Computed values

BLYP predicts that ditungsten boride (W$_{2}$B) (I4/mcm, #140) (biaxially strained by -2% in the (001) plane) has a D(E) averaged from about 0.4 eV below to about 0.4 eV above E$_{F}$ of 0.555 states/eV per atom.